hafnium(III) nitride (HfN) (space group Fm-3m), interstitial Al diffusion / r2SCAN meta-GGA (remark: not checked against measurements) / migration barrier in all three dimensions 2.36 eV / transition-state solution energy of Al, highest saddle, vs. elemental bulk Al 11.49 eV / true interstitial energy above the ground-state configuration on a host lattice site 0.52 eV / interstitial migration energy E$_m$ along a path that never takes a substitutional site 1.84 eV
Ga-P bond breaking by H2O, with assistance from NH$_3$, in the water-solvated Ga(OH)$_2$(H$_2$O)-PH$_2$ cluster model of GaP, microsolvated by 3 additional H2O, c(etchant) = 1 mol/L, bond hydrolysis / r²SCAN-D4/SMD//B3LYP-D4 (remark: this method missed its lab check; the metal has fewer neighbors than in many solids, so may react far more easily than its film; the metal may hold too few waters; ωB97M-V's barriers on metals are below measured ones) / overall free-energy barrier ΔG‡ (25 °C, largest climb from the reactants or any earlier minimum) 71.4 kJ mol⁻¹ / log10 of the Eyring rate constant per bond (s⁻¹) at 25 °C and 1 M etchant 0.3
Ru(0001) (clean surface), C atom (bonded to 3 H and Si; one of 3 alike) of intact adsorbed SiMe3(NEt2), surface coverage 0.99 nm⁻² / r²SCAN ΔSCF on r²SCAN+rVV10 geometries (remark: not checked against measurements) / initial-state part of the C 1s shift (relative to C bonded to 3 H and Si in gaseous SiMe3(NEt2), after adding the adsorbate-free surface's work function) 1.95 eV
InGaZnO4 (space group P2/m), Al on Zn's site next to a vacancy of O, with its cations ordered, on the O site with 2 Ga + 2 Zn neighbours at a mean 2.03 Å, net spin 1 μB at charge +2 and 0 μB at charge +1, in a metastable form at charge +2 / HISS (remark: one charge is never the lowest (negative U); the pair isn't bound at some charges; such values missed their lab check) / emission bandwidth at 0 K for hole capture by a center of charge +1 0.47 eV
zinc-blende GaP (space group F-43m), interstitial Ga, charge 0, spin 1/2, about Cs symmetry, nucleus: Ga with 3 P at 2.30 to 2.43 Å and 1 Ga at 2.67 Å, part of the defect and with the most spin / PBEsol on HSE06 geometries (remark: this charge is never the stable one; the state is in doubt) / Voronoi spin population of the atom 0.291 electrons
BuOH adsorbed on bare β-Mo2N(001), not dissociated, surface concentration 0.69E14 cm-2 / vdW-DF2 (remark: the surface is metastable, as it has a lower form) / min. d(O–Mo), adsorbate O to surface Mo 2.34 Å
a shorted capacitor of polar (Pca21) Hf0.5Zr0.5O2 (001) between N-ended NbN(111) electrodes, 8 cation planes thick, ordered alloy, rock-salt NbN strained to fit the film, abrupt single-domain model, polarization counted from cubic fluorite / r²SCAN+rVV10 (remark: not checked against measurements) / lower principal epitaxial strain of the electrode on the film (tensile positive) -3.0 % / algebraically larger principal strain of the electrode made commensurate with the film (compression negative) -2.7 %
sigma-phase Nb$_2$Al / rev-vdW-DF2 / d$_{min}$(Al-Al) 2.684 Å / minimum Al-Nb distance 2.787 Å / d$_{min}$(Nb-Nb) 2.552 Å